{"formula": "(110) Ba₄MgIn surface", "sg": "P4/mmm", "case": "6.0 Å film", "xc": "r²SCAN", "nearest-neighbor distance averaged over all atoms [angstrom]": 3.527, "distance between the top and bottom atomic planes of the slab [angstrom]": 3.231, "shortest interatomic distance [angstrom]": 3.479}
{"formula": "(100) VMnGa surface", "sg": "I4mm", "case": "11.8 Å film", "xc": "GGA-PBEsol", "remark": "doubtful", "nearest-neighbor distance averaged over all atoms [angstrom]": 2.409, "distance between the top and bottom atomic planes of the slab [angstrom]": 10.66, "shortest interatomic distance [angstrom]": 2.208}
{"formula": "(010) AuNi₃Sn₃ surface", "sg": "Cm", "case": "10.0 Å film", "xc": "r²SCAN", "nearest-neighbor distance averaged over all atoms [angstrom]": 2.545, "distance between the top and bottom atomic planes of the slab [angstrom]": 8.316, "shortest interatomic distance [angstrom]": 2.499}
{"formula": "(010) In₂Al₃PAs₄ surface", "sg": "Cm", "case": "6.1 Å film", "xc": "HSE", "nearest-neighbor distance averaged over all atoms [angstrom]": 2.450, "distance between the top and bottom atomic planes of the slab [angstrom]": 4.742, "shortest interatomic distance [angstrom]": 2.322}
{"formula": "(112̄0) SrRu₂O₆ surface", "sg": "P3̄1m", "case": "5.2 Å film", "xc": "r²SCAN", "nearest-neighbor distance averaged over all atoms [angstrom]": 1.878, "distance between the top and bottom atomic planes of the slab [angstrom]": 4.561, "shortest interatomic distance [angstrom]": 1.728}
{"formula": "(100) TiIrZn₂ surface", "sg": "P2₁/m", "case": "9.9 Å film", "xc": "r²SCAN", "nearest-neighbor distance averaged over all atoms [angstrom]": 2.469, "distance between the top and bottom atomic planes of the slab [angstrom]": 8.186, "shortest interatomic distance [angstrom]": 2.360}
{"formula": "roterbärite (CuPdBiSe₃)", "case": "(010) facet, 11.9 Å film", "xc": "r²SCAN", "nearest-neighbor distance averaged over all atoms [angstrom]": 2.445, "distance between the top and bottom atomic planes of the slab [angstrom]": 10.50, "shortest interatomic distance [angstrom]": 2.336}
{"formula": "(112̄0) ordered Ba₀.₅Sr₀.₅Te surface", "sg": "R3m", "case": "9.4 Å film", "xc": "HSE", "nearest-neighbor distance averaged over all atoms [angstrom]": 3.243, "distance between the top and bottom atomic planes of the slab [angstrom]": 7.223, "shortest interatomic distance [angstrom]": 3.167}
{"formula": "(112̄0) ordered Rb₀.₅K₂.₅P surface", "sg": "P3m1", "case": "8.5 Å film", "xc": "HSE", "nearest-neighbor distance averaged over all atoms [angstrom]": 3.273, "distance between the top and bottom atomic planes of the slab [angstrom]": 8.511, "shortest interatomic distance [angstrom]": 3.132}
{"formula": "(110) Cs₂TaBr₆ surface", "sg": "Fm3̄m", "case": "11.3 Å film", "xc": "r²SCAN", "nearest-neighbor distance averaged over all atoms [angstrom]": 2.829, "distance between the top and bottom atomic planes of the slab [angstrom]": 11.23, "shortest interatomic distance [angstrom]": 2.539}
{"formula": "(010) BaMnF₄ surface", "sg": "Cmc2₁", "case": "7.5 Å film", "xc": "HSE", "remark": "not the ground state", "nearest-neighbor distance averaged over all atoms [angstrom]": 2.164, "distance between the top and bottom atomic planes of the slab [angstrom]": 5.904, "shortest interatomic distance [angstrom]": 2.035}
{"formula": "(101̄1) Hf₅N₄ surface", "sg": "R3̄m", "case": "11.0 Å film", "xc": "r²SCAN", "nearest-neighbor distance averaged over all atoms [angstrom]": 2.177, "distance between the top and bottom atomic planes of the slab [angstrom]": 10.71, "shortest interatomic distance [angstrom]": 2.012}